Crystal, Case, Theory, Remark, IR intensity loss per cell (equivalent single line of the same peak height) [km/mol]
amorphous InGaZnO4 with a surface OH density of 6.9 nm⁻², "loss peak (mostly the O-H stretch of weakly hydrogen-bonded OH bonded to Ga and W) in the infrared difference spectrum (after less before, reacting groups only, field normal to the surface, 20 cm-1 line width) of the step O-H* + O-WF5* → (O)2WF4* + HF (earlier: WF6 binds at O-H and loses F as HF), 1.2 nm² cell", r²SCAN+rVV10, "not checked against measurements; one small patch, and a learned potential made the glass; the product may have lower forms", 89
β-Si3N4(0001) with 6.0 OH and 6.0 NH per nm², "loss peak (mostly the O-H stretch of hydrogen-bonded OH bonded to Si) in the infrared difference spectrum (after less before, reacting groups only, field normal to the surface, 20 cm-1 line width) of the step O-H* + Hf(NMe2)4 → O-Hf(NMe2)3* + HNMe2, 1.5 nm² cell", r²SCAN+rVV10, not checked against measurements; the product may have lower forms, 15
α-cristobalite SiO2(101) with a single-silanol density of 4.9 nm⁻², "loss peak (mostly the C-H stretch of CH bonded to two C and Ru) in the infrared difference spectrum (after less before, reacting groups only, field normal to the surface, 20 cm-1 line width) of the step O-Ru(C5H5)* + H2O + H2O → O-Ru(OH)* + CpH + H2O (earlier: RuCp2 binds at O-H and loses Cp as CpH), 1.6 nm² cell", r²SCAN+rVV10, not checked against measurements; the product may have lower forms, 1.9
"OH-covered monoclinic HfO2(-111) (2.3 terminal OH nm⁻², 2.3 bridging OH nm⁻²)", "loss peak (mostly the O-H stretch of OH bonded to Hf) in the infrared difference spectrum (after less before, reacting groups only, field normal to the surface, 20 cm-1 line width) of the step O-H* + O-Hf(OH)3* → (O)2Hf(OH)2* + H2O (earlier: HfCl4 binds at O-H and loses Cl as HCl, then H2O replaces the grafted group's Cl with OH, releasing HCl (three times)), 1.3 nm² cell", r²SCAN+rVV10, not checked against measurements; the product may have lower forms, 130
OH-terminated monoclinic ZrO2(001) (7.5 bridging OH nm⁻²), "loss peak (mostly the O-H stretch of hydrogen-bonded OH bonded to two Zr) in the infrared difference spectrum (after less before, reacting groups only, field normal to the surface, 20 cm-1 line width) of the step O-H* + SiMe3(NMe2) → O-SiMe3* + HNMe2, 1.1 nm² cell", r²SCAN+rVV10, not checked against measurements; the product may have lower forms, 14